CdI2-type VI<sub>2</sub> (space group P-3m1, no. 164)
functional: r2SCAN+U+rVV10
m<sub>h</sub>* (ab plane): 4.6 m0
m<sub>h</sub>* along c: 7.4 m0

rhombohedral LaCuF<sub>6</sub> (space group R-3, no. 148)
functional: DFT (r2SCAN)
m<sub>h</sub>* (ab plane): 33 m0

orthorhombic Rb<sub>2</sub>KAuO<sub>2</sub> (space group Pnnm, no. 58)
functional: r2SCAN+rVV10
hole effective mass along [100]: 11 m0
m<sub>h</sub>* along c: 14 m0
hole effective mass along the b axis: 22 m0

Bi2MgMnO6 (space group R3)
functional: r2SCAN+U
m<sub>h</sub>* (ab plane): 4.6 m0
m<sub>h</sub>* along c: 3.5 m0

trigonal RaPdPoO<sub>6</sub> (space group P312, no. 149)
functional: DFT (r2SCAN)
m<sub>h</sub>* (ab plane): 8.6 m0
m<sub>h</sub>* along c: 4.8 m0

orthorhombic Li<sub>2</sub>(OH)Cl (space group Pnma, no. 62)
functional: DFT (r2SCAN)
hole effective mass along the b axis: 2.2 m0
hole effective mass along [100]: 33 m0

orthorhombic C<sub>3</sub>H<sub>6</sub>O<sub>2</sub> (space group Pnma, no. 62)
functional: r2SCAN+rVV10
m<sub>h</sub>* along c: 2.1 m0
hole effective mass along [100]: 15 m0
hole effective mass along the b axis: 25 m0

monoclinic CsRb<sub>3</sub>P<sub>2</sub>O<sub>7</sub> (space group C2/m, no. 12)
functional: DFT (r2SCAN)
hole effective mass at 17° from the a axis: 4.5 m0
hole effective mass along the b axis: 5.5 m0
valence-band hole effective mass at an angle of 17° to the reciprocal axis c*: 20 m0

CuC2O2N2H10Cl2 (space group P-1)
functional: r2SCAN+rVV10
hole effective mass at 4° from the a axis: 1.6 m0
effective hole mass along a direction 5 degrees from the crystallographic b axis: 20 m0

orthorhombic LiBr·H<sub>2</sub>O (space group Pmma, no. 51)
functional: r2SCAN+rVV10
hole effective mass along [100]: 1.1 m0
m<sub>h</sub>* along c: 1.4 m0
hole effective mass along the b axis: 8.6 m0

alpha′-Ca(BH<sub>4</sub>)<sub>2</sub>
functional: DFT (r2SCAN)
m<sub>h</sub>* (ab plane): 1.8 m0
m<sub>h</sub>* along c: 2.5 m0

rhombohedral Ba<sub>3</sub>Gd(BO<sub>3</sub>)<sub>3</sub> (space group R-3, no. 148)
functional: DFT (r2SCAN)
m<sub>h</sub>* (ab plane): 7.3 m0
m<sub>h</sub>* along c: 4.8 m0

monoclinic Fe<sub>2</sub>TcCl<sub>8</sub> (space group C2/m, no. 12)
functional: r2SCAN+U+rVV10
m<sub>h</sub>* along c: 6.2 m0
hole effective mass along the b axis: 9.6 m0

Sn2Te5 (space group C2/m)
functional: r2SCAN+rVV10
hole effective mass at 4° from the a axis: 0.044 m0
valence-band hole effective mass at an angle of 4° to the reciprocal axis c*: 0.48 m0
hole effective mass along the b axis: 0.63 m0

monoclinic KNiScS<sub>3</sub> (space group P2<sub>1</sub>/m, no. 11)
functional: DFT (r2SCAN)
hole effective mass along the b axis: 0.81 m0
hole effective mass along [101]: 2.4 m0

La2UO6 (space group Immm)
functional: DFT (r2SCAN)
hole effective mass along the b axis: 1.5 m0
hole effective mass along [100]: 1.9 m0
m<sub>h</sub>* along c: 10 m0

triclinic SrTeSe<sub>2</sub> (space group P1, no. 1)
functional: r2SCAN+rVV10
hole mass 3° off [011]: 0.28 m0
hole mass 5° off [01−1]: 0.69 m0
m<sub>h</sub>* (6° from a*): 1.4 m0

trigonal KAgPtF<sub>6</sub> (space group P-31c, no. 163)
functional: DFT (r2SCAN)
m<sub>h</sub>* (ab plane): 5.0 m0
m<sub>h</sub>* along c: 5.6 m0

monoclinic Rb<sub>3</sub>DyTm<sub>2</sub>Te<sub>6</sub> (space group C2/m, no. 12)
functional: r2SCAN+rVV10
hole effective mass along [100]: 0.37 m0
hole effective mass along the b axis: 0.37 m0
m<sub>h</sub>* (⊥ ab plane): 2.6 m0

orthorhombic RbUSbO<sub>6</sub> (space group Imma, no. 74)
functional: DFT (r2SCAN)
hole effective mass along [100]: 1.2 m0
hole effective mass along the b axis: 1.5 m0
m<sub>h</sub>* along c: 2.0 m0

UGa2PbCl8 (space group P2/m, #10)
functional: r2SCAN+rVV10
hole effective mass at 11° from the a axis: 17 m0

C5H16CrN2O4 (space group P-1)
functional: r2SCAN+rVV10
hole effective mass at 24° from the a axis: 15 m0
hole mass 21° off [1−10]: 20 m0
valence-band hole effective mass at an angle of 19° to the reciprocal axis c*: 31 m0

monoclinic K<sub>2</sub>Hg<sub>3</sub>Si<sub>2</sub>S<sub>8</sub> (space group C2, no. 5)
functional: r2SCAN+rVV10
hole mass 16° off [10−1]: 0.59 m0
hole effective mass along the b axis: 0.82 m0
hole mass 16° off [101]: 1.3 m0

orthorhombic Y<sub>3</sub>InSe<sub>6</sub> (space group Cmc2<sub>1</sub>, no. 36)
functional: r2SCAN+rVV10
hole effective mass along [100]: 0.24 m0
m<sub>h</sub>* along c: 1.1 m0
hole effective mass along the b axis: 13 m0

orthorhombic RhPSe (space group Pca2<sub>1</sub>, no. 29)
functional: DFT (r2SCAN)
hole effective mass along [100]: 0.46 m0
hole effective mass along the b axis: 0.57 m0
m<sub>h</sub>* along c: 0.65 m0

SrV4O10 (space group Cm)
functional: r2SCAN+U
hole effective mass along the b axis: 2.4 m0
hole effective mass along [100]: 13 m0

tetragonal RbErTe<sub>4</sub> (space group P4/nbm, no. 125)
functional: r2SCAN+rVV10
m<sub>h</sub>* (ab plane): 0.26 m0
m<sub>h</sub>* along c: 42 m0

YInCl4 (space group C2/c)
functional: r2SCAN+rVV10
effective hole mass along a direction tilted 19° from the c axis: 1.2 m0
hole effective mass along the b axis: 4.6 m0
m<sub>h</sub>* (19° from a*): 7.2 m0

C12H12Cl4N2O2Pu (space group P-1)
functional: r2SCAN+rVV10
hole mass 7° off [10−1]: 11 m0
hole mass 12° off [111]: 46 m0

orthorhombic Tl<sub>2</sub>BiF<sub>5</sub> (space group Immm, no. 71)
functional: DFT (r2SCAN)
hole effective mass along [100]: 0.57 m0
m<sub>h</sub>* along c: 1.7 m0
hole effective mass along the b axis: 4.9 m0

2H-VS2 (space group P63/mmc)
functional: r2SCAN+rVV10
m<sub>h</sub>* (ab plane): 0.72 m0

monoclinic K<sub>3</sub>Bi<sub>2</sub>TiTe<sub>6</sub> (space group C2/m, no. 12)
functional: r2SCAN+rVV10
hole effective mass along the b axis: 0.48 m0
m<sub>h</sub>* (20° from a*): 1.4 m0
effective hole mass along a direction tilted 20° from the c axis: 5.8 m0